Calculated properties

Q: What does r²SCAN give for barium copper oxide (BaCu2O3) in Fdd2?
A: The theoretical density is 5.61 g/cm^3 and the cohesive energy (E_coh) is 4.44 eV atom⁻¹.

Task: estimate the r2SCAN+U result for VTcO4 in I41md (no spin).
Answer: formation enthalpy -2.04 eV atom⁻¹